Computed values

DFT (PBEsol) gives AgF6Sb [Fm-3m] (remark: doubtful) a m_h* (harmonic average over directions) of 2.283 m0.
AK13 predicts that ScAg2BiS4 [P2/m] has a m_h* (harmonic average over directions) of 0.303 m0 and a median photon energy of the optical transitions of 3.926 eV.
DFT (LDA) predicts that PS3F [Pc] (+3.6% biaxial strain in the (100) plane, other dimensions held) has a m_h* (harmonic average over directions) of 1.526 m0.
DFT (PBEsol) gives CdPb4S2Se3 [R-3m] (at the lattice parameters of Pb4MgS2Se3) (remark: doubtful: the gap is so narrow that the bands may be inverted) a m_h* (harmonic average over directions) of 0.159 m0.
DFT (PBEsol) gives Bi2Hf2NiRu [I-42d] a m_h* (harmonic average over directions) of 0.362 m0, a shear modulus (VRH average) of 60.51 GPa, a VRH-averaged elastic modulus E of 157.6 GPa, a stiffness matrix element C11 of 224.0 GPa and a stiffness matrix element C12 of 87.70 GPa.
GLLB-SC gives ordered BeSn0.5Ge0.5P0.5As1.5 [P1] (at 1 GPa) a m_h* (harmonic average over directions) of 0.207 m0.
DFT (PBEsol) gives MgO6Zn5 [C222] (+0.8% isotropic strain within the (010) plane) a m_h* (harmonic average over directions) of 0.564 m0, an E_strain of 0.415 meV/atom and an average in-plane stress (σ_xx + σ_yy)/2 (tensile > 0) of 0.751 GPa.
DFT (r2SCAN) predicts that AlCu2ScSe4 [I-42m] has a m_h* (harmonic average over directions) of 1.024 m0.